DFT-PBEsol predicts that InO₃Sc (R32) has a mean atomic volume of 12.2 Å^3/atom.

optB88-vdW predicts that the (110) face of Al₂CoRh (P4/mmm) (4.2 Å film) has a calculated VBM–CBM gap of 0.00 eV.

DFT-PBEsol gives the (110) face of ordered Hf₀.₅Ti₀.₅Si (Pmc2₁) (9.0 Å film) a work function φ of 3.47 eV.

DFT-r2SCAN predicts that Si_Ge× (site 2 of 2) in GeSi₆ (Cm) (42-atom cell, Si-rich) has an E_form of 0.00 eV.

DFT-PBEsol predicts that AuInTe₂ (R3m) (remark: doubtful) has an electronic density of states near the Fermi level (within about 0.4 eV) of 0.223 states/eV per atom.

DFT-PBEsol gives the (010) face of IrO₄Rh (Cmmm) (6.4 Å film) a surface energy γ of 1.30 J/m2.

DFT-PBE gives CMo₃N₃Ta (P3m1) a ΔE_f of -0.46 eV per atom.

DFT-PBEsol predicts that MgSiN2 (P3m1) has a unit-cell edge length a of 3.086 Å and a c of 5.271 Å.

rev-vdW-DF2 predicts that Sb_S (site 3 of 6) in S₃SeTaW (P3m1) (5.56% Sb) has an electronic density of states near the Fermi level (within about 0.4 eV) of 0.362 states/eV per atom.

DFT-PBEsol predicts that Cd_In in Cu₂GaInO₄ (P3̄m1) (1 in 4) has a unit-cell edge length a of 3.136 Å, a c of 11.57 Å, an average distance from the dopant site to its 6 nearest neighbors of 2.231 Å and a relative variation of the volume per atom of 0.217 %.

PBE+D3(BJ) predicts that a 2D sheet of BiSSbTe₂ (R3m) (2 layers) (remark: doubtful) has an IP of 5.92 eV.

DFT-r2SCAN predicts that Al₂AsIn₂PSb₂ (Pm) has a mean atomic volume of 28.0 Å^3/atom.